Simulation summary

With MS0, we obtain for Rh3Zn (Pm-3m) a density of states within about 0.2 eV of the Fermi energy of 1.013 states/eV per atom and a mean Fermi velocity ⟨vF⟩ of 3.564 10⁵ m/s.

With DFT (PBEsol), we obtain for ZrHf3CN3 (Pm-3m) (biaxially strained by +1.6% in the (110) plane, cell otherwise fixed) a density of states within about 0.2 eV of the Fermi energy of 0.284 states/eV per atom, a strain energy Es of 11.92 meV/atom and an average in-plane stress (tensile positive) of 9.799 GPa.

With rev-vdW-DF2, we obtain for Ag2IrHf (P4/mmm) a density of states within about 0.2 eV of the Fermi energy of 0.789 states/eV per atom and a mean Fermi velocity ⟨vF⟩ of 3.462 10⁵ m/s.

Calculations on HfZnAl2 (I4/mmm) (on the lattice of TaZnAl2) with rSCAN yield a density of states within about 0.2 eV of the Fermi energy of 0.578 states/eV per atom and a mean Fermi velocity ⟨vF⟩ of 5.286 10⁵ m/s.

Calculations on Pt2Si (I4/mmm) with DFT-LDA yield a density of states within about 0.2 eV of the Fermi energy of 0.253 states/eV per atom and a mean Fermi velocity ⟨vF⟩ of 10.45 10⁵ m/s.

Calculations on Cr2Ti (Fd-3m) ((001)-plane biaxial strain: -1.5%) with DFT (PBEsol) yield a density of states within about 0.2 eV of the Fermi energy of 0.538 states/eV per atom, a strain energy Es of 5.695 meV/atom and an average in-plane stress (tensile positive) of -4.770 GPa.

With DFT (PBEsol), we obtain for Be4IrTl (F-43m) a density of states within about 0.2 eV of the Fermi energy of 0.184 states/eV per atom, a modulus of rigidity (Hill average) of 67.09 GPa, an aggregate Young's modulus Y (VRH) of 177.3 GPa, an elastic constant C11 of 273.9 GPa, an elastic constant C12 of 111.4 GPa and an elastic constant C44 of 59.00 GPa.

With DFT-LDA, we obtain for Hf2Ta3Pt (R-3m) (on the lattice of Hf2V3Pt) a density of states within about 0.2 eV of the Fermi energy of 0.611 states/eV per atom.

With SCAN, we obtain for WN (P-62m) (keeping the TaN lattice) a density of states within about 0.2 eV of the Fermi energy of 0.912 states/eV per atom.

Calculations on Sn2HfSc3N2 (P3m1) with MS2 yield a density of states within about 0.2 eV of the Fermi energy of 0.372 states/eV per atom.

With DFT (PBEsol), we obtain for MgAuPdZn (F-43m) a density of states within about 0.2 eV of the Fermi energy of 0.316 states/eV per atom, a mean Fermi velocity ⟨vF⟩ of 11.01 10⁵ m/s, a modulus of rigidity (Hill average) of 22.72 GPa, an aggregate Young's modulus Y (VRH) of 64.24 GPa, an elastic constant C11 of 126.3 GPa and an elastic constant C12 of 123.3 GPa.

Calculations on GaHf4Si (I422) with HSE06 hybrid DFT yield a density of states within about 0.2 eV of the Fermi energy of 0.438 states/eV per atom.

With PBEsol+SOC, we obtain for Fe7Al2 (P-3m1) a density of states within about 0.2 eV of the Fermi energy of 0.898 states/eV per atom, a maximum local spin moment of 2.268 μ_B and a maximum absolute local orbital moment of 0.062 μ_B.

Calculations on Hf2TaSe4Te2 (P3m1) (+1% uniaxial strain along [1-100]) with HSE06+D3(BJ) yield a density of states within about 0.2 eV of the Fermi energy of 0.304 states/eV per atom, a strain energy Es of 0.698 meV/atom and a σ_uniaxial (tensile > 0) of 1.019 GPa.

Calculations on CoTa2 (I4/mcm) ((110)-plane biaxial strain: -2%) with vdW-DF-cx (remark: doubtful: the average over energy may be far from the value at the Fermi level itself, and can even change the other way) yield a density of states within about 0.2 eV of the Fermi energy of 0.833 states/eV per atom.

With HSE06 hybrid DFT, we obtain for W2GeSi3 (Amm2) a density of states within about 0.2 eV of the Fermi energy of 0.058 states/eV per atom.

Calculations on Al2RhTi (P4mm) (keeping the TiAgAl2 lattice) with PBEsol+SOC yield a density of states within about 0.2 eV of the Fermi energy of 0.711 states/eV per atom and a mean Fermi velocity ⟨vF⟩ of 2.683 10⁵ m/s.

With DFT (PBEsol), we obtain for ordered Al0.75In0.25Se (Pm-3m) (+1.6% [110] uniaxial strain, lateral dimensions fixed) a density of states within about 0.2 eV of the Fermi energy of 0.501 states/eV per atom, a strain energy Es of 1.525 meV/atom and a σ_uniaxial (tensile > 0) of 1.377 GPa.

With TPSS, we obtain for AlNi (Pmmn) a density of states within about 0.2 eV of the Fermi energy of 0.568 states/eV per atom and a mean Fermi velocity ⟨vF⟩ of 4.529 10⁵ m/s.

Calculations on VZn3 (Pm-3m) with vdW-DF-cx yield a density of states within about 0.2 eV of the Fermi energy of 0.477 states/eV per atom and a mean Fermi velocity ⟨vF⟩ of 3.720 10⁵ m/s.

Calculations on InCu2Au3 (P-6m2) with DFT (PBEsol) (remark: doubtful) yield a density of states within about 0.2 eV of the Fermi energy of 0.265 states/eV per atom.

With r2SCAN meta-GGA, we obtain for Nb3Sb (Pm-3n) (biaxially strained by +2.4% in the (110) plane, cell otherwise fixed) a density of states within about 0.2 eV of the Fermi energy of 0.550 states/eV per atom, a strain energy Es of 25.55 meV/atom and an average in-plane stress (tensile positive) of 8.729 GPa.

Calculations on Mn3Al (Fm-3m) with r2SCAN meta-GGA (remark: not the ground state; doubtful) yield a density of states within about 0.2 eV of the Fermi energy of 0.500 states/eV per atom, a spin polarization ratio near the Fermi energy of 40.23 % and a maximum local spin moment of 3.398 μ_B.

With r²SCAN+SOC, we obtain for TaHfMoC3 (Imm2) a density of states within about 0.2 eV of the Fermi energy of 0.375 states/eV per atom.